Calculated properties

Compound & System & Theory & Remark & Aluminum–carbon bond length [Å] & d_min(Al–Cl) [Å] & Largest bond length d(Al–Cl) [Å] & Shortest Al(adsorbate)–Ru(surface) bond length [Å] & max. Al-Ru bond length (adsorbate-substrate) [Å] & Δz above the uppermost heavy atom of the adsorbate-free surface [Å] \\
\hline
bare (0001)-oriented ruthenium surface & Al atom (bonded to C and 2 Cl, and to 3 Ru of the surface) of intact adsorbed AlMeCl2, areal coverage of 0.99 per square nanometer & r²SCAN+rVV10 & at best metastable, as a reacted form is lower & 1.95 & 2.30 & 2.31 & 2.54 & 2.89 & 2.2 \\